When Br substituting for O (Br_O) in α-molybdenum(VI) oxide (Wyckoff 4c, CN = 1 (Mo), d_avg = 1.67 Å) is calculated with DD-RSH-CAM, the distance from the Br atom to its nearest neighbour, Mo (charge +1) is 2.27 Å, the displacement of the Br atom from the lattice site (charge +1) is 0.28 Å, the distance from the Br atom to its nearest neighbour, Mo (charge 0) is 2.34 Å and the displacement of the Br atom from the lattice site (charge 0) is 0.29 Å.